{"compound": "OH-terminated monoclinic HfO₂(-111) (2.3 terminal and 2.3 bridging OH nm⁻²)", "system": "reaction C4H9S* → C4H8 + S* + H* at a full inhibitor layer of butanethiol (bound by BuSH + OH* → C4H9S* + H2O; 3.8 per nm²), 1.31 nm² supercell", "method": "transition-state theory on r2SCAN+rVV10", "remark": "this method missed its lab check on layers' densities and losses; with estimated vibrations", "log₁₀(Af/s⁻¹) at 250 °C": 13.2, "log10 of the forward rate constant in s⁻¹ at 250 °C": -12.2}
{"compound": "bare TiN(100)", "system": "reaction C2H5S* → C2H4 + S* + H* at a full inhibitor layer of ethanethiol (bound by EtSH → C2H5S* + ½ H2; 5.0 per nm²), 1.78 nm² cell", "method": "transition-state theory on r2SCAN+rVV10", "remark": "this method missed its lab check on layers' densities and losses; with estimated vibrations", "log₁₀(Af/s⁻¹) at 250 °C": 13.2, "log10 of the forward rate constant in s⁻¹ at 250 °C": -7.8}